Simulation summary

crystal  space group  system  theory  remark  result
InGaSc2N4  P-42m  -  GW (G₀W₀@PBE)  -  calculated smallest direct gap 2.651 eV
Pd₂NiSi₆  Immm, no. 71  -  SevenNet-l3i5 (machine-learned potential)  -  lowest optical phonon at the zone centre (negative if imaginary) 65.59 cm⁻¹
InAlPAs  Pmm2, no. 25  (001) in-plane biaxial strain of -4.5%, no out-of-plane cell relaxation  HSE06@PBE  -  calculated smallest direct gap 2.215 eV
Ca₂ZrTiO₆  P4/mmm, no. 123  -  revTPSS  doubtful: it includes the strain energy of another functional's geometry  formation energy -3.12 eV/atom
CoIrGeSi  Pmn21  -  DFT (PBEsol)  -  density 10.88 g/cm³; mean distance to the nearest neighbour 2.342 Å; lattice constant a 3.140 Å; lattice constant b 5.480 Å; lattice constant c 6.239 Å; mean distance from the Ir site to its 10 nearest neighbours 2.618 Å
lanthanum scandium oxide  P3̄m1, no. 164  -  AM05  -  electron effective mass 1.69 m_e
Ba₂LaSbO₆  R3̄, no. 148  (0001) in-plane biaxial strain of +2%  DFT (PBE)  doubtful  electron effective mass 0.68 m_e
Li₂SnWO₆  P4/m, no. 83  -  LAK  doubtful  electron effective mass 0.93 m_e